Simulation summary

Compound  Symmetry  Functional  Wavelength (dip in reflectance) [nm]  Reflectance (dip in reflectance) [%]
Ru6ZnSi5  Immm  r2SCAN  740  24
monoclinic Sr3Au2Ga4  C2/m  r2SCAN  410  29
tetragonal Hf4Ru5Al  P4/mmm  r2SCAN  460  46
Sc2Pt2Ga  C2/c  r2SCAN  400  41
hexagonal scandium(II) iodide  P63mc  r2SCAN+rVV10  660  6
orthorhombic ScZn2Al  Amm2  r2SCAN  600  58
orthorhombic LaNi6Sn6  Immm  r2SCAN  410  46
tetragonal Zr2RhGa2  P4/mbm  r2SCAN  660  48